Calculated properties

PBEsol predicts that TiNb2N3 (I4/mmm) has an atomic volume of 10.1 Å^3/atom. r2SCAN gives Co4NiSi10 (Immm) (-1.6% biaxial strain in the (001) plane) an atomic volume of 12.3 Å^3/atom. r2SCAN gives cubic Laves phase LaAl2 (Fd-3m) (at 4.5 GPa) an atomic volume of 21.1 Å^3/atom. r2SCAN predicts that MgCd7S6Se2 (P3m1) has an atomic volume of 26.0 Å^3/atom. PET-OMAD-S (machine-learned potential) gives GeSiO4 (Cmmm) an atomic volume of 8.6 Å^3/atom. r2SCAN gives NbAl3 (I4/mmm) an atomic volume of 15.7 Å^3/atom. MACE-MPA-0 (machine-learned potential) gives Na2H2OTe (Pm) (-3% uniaxial strain along [010]) an atomic volume of 18.4 Å^3/atom. RPBE predicts that Ga2NP (P-4m2) has an atomic volume of 16.7 Å^3/atom.